Simulation summary

1. Rh7In (Fm-3m): DFT (r2SCAN) C11 365 GPa, C12 190 GPa, C44 162 GPa